{"formula": "alpha-Al2O3", "sg": "R-3c", "case": "Rh on Al's site, charge -2, spin 1, about C3 symmetry", "xc": "DD-PBE0 on HSE06 geometries", "net spin on all the Al atoms [electrons]": 0.00, "net spin on all the O atoms [electrons]": 0.35, "net spin on all the Rh atoms [electrons]": 1.65}
{"formula": "wurtzite aluminum nitride", "case": "Sc(Al)-Nᵢ complex, net charge +1, S = 1 spin state, roughly Cs-symmetric", "xc": "r2SCAN on HSE06 geometries", "net spin on all the Al atoms [electrons]": 0.12, "net spin on all the N atoms [electrons]": 1.82, "net spin on all the Sc atoms [electrons]": 0.06}